First-principles data

HSE06@PBE predicts that AlGa3In2P6 (P3m1, trigonal) has a calculated Eg of 1.54 eV.
GW (G0W0@PBE) predicts that CaGeHgSe3 (P-6, hexagonal) has a calculated Eg of 1.53 eV.